First-principles data

LAK run on Mg2ZnCd3O6 [Cm] (remark: doubtful: it includes the strain energy of another functional's geometry) finished: energy relative to the composition-weighted average of Mg₅ZnO₆ and ZnCd₅O₆ in their P31m forms = 5.581 meV atom⁻¹